Calculations on Hf(NH$_{2}$)(HF)F on Hf/N-terminated HfN(100) with RPBE//rev-vdW-DF2 (remark: the same calculation in rev-vdW-DF2 missed its lab check; the program warned about an electronic state; some starts fell apart, so it may be short-lived) yield an E$_{form}$ using solid Hf and HF, NH$_{3}$ and H$_{2}$ gases as references of -2.74 eV.
With rev-vdW-DF2, we obtain for cyclo[CH(SiCl)CHCHCHCH] adsorbed on Si-terminated TiSi(210) (axes b < c < a) (remark: this method missed its lab check) a formation energy ΔE$_{f}$ with respect to gaseous HCl, SiH$_{4}$, CH$_{4}$ and H$_{2}$ of 3.62 eV.
Calculations on P2 adsorbed on Mo(321) with r²SCAN+rVV10//rev-vdW-DF2 (remark: the same calculation in rev-vdW-DF2 missed its lab check; some starts fell apart, so it may be short-lived) yield a formation energy ΔE$_{f}$ with respect to gaseous PH$_{3}$ and H$_{2}$ of -4.05 eV.
With HISS, we obtain for Cl at an interstitial site in amorphous In-Ga oxide (In:Ga = 2:1 at. ratio) (at a site hosting a chloride anion at q = -1, Cl coordinated to two In (2.44 Å, 2.74 Å), E$_{F}$ = E$_{C}$, ½Cl$_{2}$ reference) (remark: a learned potential made the glass; not checked against measurements; one site in one model; includes a lasting rearrangement of the glass) a defect formation energy, q = -1 of -1.74 eV.
With r²SCAN, we obtain for amorphous indium zinc oxide (1:3 In:Zn) with one O replaced by N (O site whose first shell was Zn (1.93, 2.02, 2.03 Å) and In (2.11 Å), electron chemical potential at the CBM, atomic chemical potentials set by ½N$_{2}$ and ½O$_{2}$) (remark: a learned potential made the glass; not checked against measurements, and a related check on crystals missed; one site in one model) a defect formation energy, q = +1 of 4.83 eV and a defect formation energy, q = -1 of 3.87 eV.
Calculations on CH$_{3}$CHCHC on Al/Ir-terminated IrAl(110) with rev-vdW-DF2 (remark: this method missed its lab check) yield a formation energy ΔE$_{f}$ with respect to gaseous CH$_{4}$ and H$_{2}$ of 3.93 eV.
Calculations on CH3NH adsorbed on Ni/Si-terminated NiSi(010) (axes b < a < c) with optB88-vdW//rev-vdW-DF2 (remark: the same calculation in rev-vdW-DF2 missed its lab check) yield a ΔE$_{f}$ (vs. CH$_{4}$(g), NH$_{3}$(g), H$_{2}$(g)) of -0.25 eV.
With r²SCAN, we obtain for V_Ta in a-TaN (site average) (remark: not checked against measurements; a learned potential made the glass; sites were chosen for an easy hop of the host's atom) a formation energy under Ta-rich conditions (μ_Ta set to bulk Ta) of 1.95 eV.
With HSE06, we obtain for F on O's site in amorphous Ga-Zn oxide (Ga:Zn = 5:1) (at an O site originally bonded to Ga at 1.83 Å, Ga at 1.84 Å, Ga at 1.92 Å, Fermi level at the conduction band minimum, against ½F2 and ½O2) (remark: a learned potential made the glass; not checked against measurements; one site in one model; the ion has left its site, so it's more like an interstitial near a neutral vacancy) a defect formation energy, q = -1 of 0.58 eV.
Calculations on Ru(cyclo[CCHCHCHCHCH])(chd) adsorbed on Al-terminated RuAl(100) (chd: 1,3-cyclohexadiene) with r²SCAN+rVV10//rev-vdW-DF2 (remark: the same calculation in rev-vdW-DF2 missed its lab check) yield a formation energy with Ru(s), CH$_{4}$(g) and H$_{2}$(g) as reference states of 13.03 eV.
Calculations on Cp adsorbed on Al-terminated θ-CuAl2(001) with r²SCAN+rVV10//rev-vdW-DF2 (remark: the same calculation in rev-vdW-DF2 missed its lab check) yield a formation energy ΔE$_{f}$ with respect to gaseous CH$_{4}$ and H$_{2}$ of 5.75 eV.
Calculations on Cl_i in a-In$_{2}$O$_{3}$ (at a site hosting a chloride anion at q = -1, Cl coordinated to two In (2.46 Å, 2.83 Å), E$_{F}$ = E$_{C}$, ½Cl$_{2}$ reference) with r²SCAN (remark: a learned potential made the glass; not checked against measurements; one site in one model; includes a lasting rearrangement of the glass) yield a defect formation energy, q = -1 of -1.29 eV.
With rev-vdW-DF2, we obtain for CH$_{3}$C(O)NCH/Ir(111) (remark: this method missed its lab check) a formation energy ΔE$_{f}$ with respect to gaseous CH$_{4}$, NH$_{3}$, H$_{2}$O and H$_{2}$ of 3.08 eV.
With DD-PBE0, we obtain for F_O in amorphous In-Ga-Zn-O (In:Ga:Zn = 4:2:3) (O site whose first shell was Zn (1.92, 1.99, 2.00 Å) and In (2.17 Å), electron chemical potential at the CBM, atomic chemical potentials set by ½F$_{2}$ and ½O$_{2}$) (remark: a learned potential made the glass; not checked against measurements; one site in one model; includes a lasting rearrangement of the glass) a defect formation energy, q = -1 of -0.15 eV.
Calculations on Pt(CH2)(CH3)(cod) adsorbed on Si-terminated PtSi(011) (axes b < a < c) (cod: 1,5-cyclooctadiene) with r²SCAN+rVV10//rev-vdW-DF2 (remark: the same calculation in rev-vdW-DF2 missed its lab check) yield a formation energy with Pt(s), CH$_{4}$(g) and H$_{2}$(g) as reference states of 8.25 eV.
Calculations on O at an interstitial site in amorphous In-Ga oxide (In:Ga = 3:1 at. ratio) (at a site where it rests at charge 0 as a peroxide ion, with O bonded to In at 2.11 Å, In at 2.13 Å, and O bonded to In at 2.12 Å, Ga at 2.14 Å, Fermi level at the conduction band minimum, against ½O2) with HSE06 (remark: a learned potential made the glass; not checked against measurements, and a related check on crystals missed; one site in one model; includes a lasting rearrangement of the glass) yield a defect formation energy, q = 0 of 1.12 eV.